{"formula": "Hf₃VCN₃", "sg": "Amm2, #38", "case": "under +1.5% shear between [010] and [001]", "xc": "LAK", "remark": "doubtful", "ΔE vs. the undeformed cell [meV atom⁻¹]": 1.356, "shearing stress [GPa]": 2.499}
{"formula": "Sc₂In₃AlN₆", "sg": "Cm, #8", "case": "ε_biax = -1.2% in the (001) plane", "xc": "MACE-MPA-0 (machine-learned potential)", "ΔE vs. the undeformed cell [meV atom⁻¹]": 2.604, "average in-plane normal stress (+ tensile, − compressive) [GPa]": -3.173}
{"formula": "CaNb₂O₆", "sg": "Pbcn, #60", "case": "ε_biax = +0.75% in the (001) plane", "xc": "PET-MAD-S 1.6+D3(BJ) (machine-learned potential)", "ΔE vs. the undeformed cell [meV atom⁻¹]": 0.730, "average in-plane normal stress (+ tensile, − compressive) [GPa]": 1.220}
{"formula": "Ge₄P₂BrCl", "case": "free-standing 2D crystal, +6% in-plane uniaxial strain perpendicular to the shortest lattice vector", "xc": "DFT-PBEsol", "ΔE vs. the undeformed cell [meV atom⁻¹]": 7.646, "uniaxial stress (tension positive) [N/m]": 2.065}